Calculated properties

The (110) surface of NbNi2Zn3 in P4/mmm (8.1 Å film) was studied in DFT (r2SCAN), where its N(E) within ~0.2 eV of E_F equals 0.571 states/eV per atom.

KSnFI2 in P21/m was studied in rVV10, where its volume per atom equals 32.1 A^3/atom.

Ag2 Ge1 Si3 Sn2 Te8 in C2/m, #12 was studied in SevenNet-l3i5 (machine-learned potential), where its E_f equals 0.02 eV/atom.

F1 H4 K5 (100) in Immm, #71 (7.8 Å film) was studied in PET-MAD-S 1.6 (machine-learned potential), where its surface energy equals 0.37 J/m².

Ga1 In1 Se3 (010) in Cc, #9 (17.9 Å film) was studied in hybrid DFT (HSE06), where its calculated direct band gap equals 1.968 eV.

NbWTi4Si2C8 in Pm was studied in hybrid DFT (HSE06), where its volume per atom equals 12.3 A^3/atom.

Within AM05, Ru5 Si3 in Pbam, #55 is found to have a N(E) within ~0.4 eV of E_F of 0.802 states/eV per atom.

Within vdW-DF-C09, a Zn-for-Nb substitution in 1T-NbS2 (1 in 9) is found to have a N(E) within ~0.4 eV of E_F of 0.446 states/eV per atom.

Cr substituting for Ge in chalcopyrite ZnGeAs2 in I-42d (1 in 8) was studied in DFT (r2SCAN), where its energy of substitution equals 0.79 eV.

The (010) surface of MgCdZnS3 in Imm2 (7.9 Å film) was studied in hybrid DFT (HSE06), where its surface energy equals 0.47 J/m².

A Co-for-Sn substitution in 2H-SnS2 (1 in 9) was studied in DFT (LDA) (remark: doubtful: it includes the strain energy of another functional's geometry), where its energy of substitution equals 0.46 eV.

Within PBEsol+SOC, Au2 C1 N1 V4 (10-10) in P-3m1, #164 (5.0 Å film) is found to have a work function φ of 3.85 eV.

Al1 Au1 Li1 Sc1 (110) in F-43m, #216 (4.5 Å film) was studied in DFT-PBEsol, where its electron affinity χ equals 3.54 eV.

Hf2 N2 Ti1 Zr1 (010) in Amm2, #38 (7.5 Å film) was studied in MS-PBEl, where its N(E) within ~0.2 eV of E_F equals 0.766 states/eV per atom.

Within DFT-PBEsol, S3 Se2 Zn5 in C2, #5 is found to have a volume per atom of 20.4 A^3/atom.

Ga2 Ru1 Sc4 Zn1 (10-10) in R-3m, #166 (6.7 Å film) was studied in hybrid DFT (HSE06) (remark: doubtful: it includes the strain energy of another functional's geometry), where its surface energy equals 1.65 J/m².

A Sb-for-Si substitution in Ca3 Co4 Si4 in I-42m, #121 (1 in 12) was studied in hybrid DFT (HSE06), where its N(E) within ~0.4 eV of E_F equals 0.398 states/eV per atom.

Br5 Cl1 Cs2 Ti1 (100) in I4mm, #107 (3.7 Å film) was studied in DFT (r2SCAN), where its surface energy equals 0.13 J/m².

Ga substituting for Ge (site 2 of 2) in Sr2AuGe3 in Fmmm (1 in 12) was studied in PET-OMat-S (machine-learned potential), where its energy of substitution equals -0.09 eV.

Within DFT (r2SCAN), Au1 Nb2 Ta3 in P4/mmm, #123 is found to have a volume per atom of 17.9 A^3/atom.

Bi1 Br6 Cs1 Sr1 in P312, #149 was studied in PET-OMAD-S+D3(BJ) (machine-learned potential) (remark: doubtful: it relaxed to a cell whose proportions differ from the given one's by over 8%; without LO-TO splitting), where its ω_max(Γ) equals 165 cm-1.

A Ge-for-In substitution (next to 1 N) in Al1 As2 In3 N2 in Cm, #8 (1 in 12) was studied in DFT-PBEsol, where its N(E) within ~0.4 eV of E_F equals 0.162 states/eV per atom.

Ag3 Cu1 (110) in P4/mmm, #123 (8.0 Å film) was studied in hybrid DFT (HSE06) (remark: doubtful), where its N(E) within ~0.2 eV of E_F equals 0.300 states/eV per atom.

Within hybrid DFT (HSE06), Ag1 Mg2 Y1 (110) in F-43m, #216 (12.4 Å film) (remark: doubtful: it includes the strain energy of another functional's geometry) is found to have a surface energy of 0.93 J/m².